Formula & Space group & System & Method & Total energy minus that of the Cm configuration in which 50% of pairs are unlike [meV per atom] \\
\hline
ordered WS$_{1.25}$Se$_{0.75}$ & Cm, No. 8 & Cm order with 40% unlike pairs & GFN1-xTB (tight binding) & 3.131 \\
In$_{3}$P$_{2}$As & Cm, No. 8 & Cm order with 39% unlike pairs & DFT-r2SCAN & 1.457 \\